Crystal	Space group	Functional	Remark	Net moment [μB per atom]
hexagonal NaTaO2	P63/mmc	DFT-r2SCAN	-	0.00
cubic Sr3Nb4O12	Im-3	r2SCAN+rVV10	-	0.00
elpasolite Rb2NaFeF6	-	r2SCAN+U	-	0.00
monoclinic Ag2IF·H2O	P21	r2SCAN+D4	-	0.00
tetragonal BaMg9Rh2	I41/amd	DFT-r2SCAN	-	0.00
NdCo2P2	I4/mmm	DFT-r2SCAN	4f moments left out; the magnetic order is undecided	0.35
tetragonal MgPd5Hg2	I4/mmm	DFT-r2SCAN	-	0.00
orthorhombic DyWB4	Pbam	DFT-HSE06	4f moments left out	0.00
Gd3Co2Ge7	Cmmm	DFT-r2SCAN	-	0.00
triclinic Cu16In7Al8BSe16S16	P1	r2SCANh	-	0.00
tetragonal FeGa3 (iron trigallide)	P42/mnm	r2SCAN+rVV10	-	0.00
ScInTe3	R3m	DFT-r2SCAN	-	0.00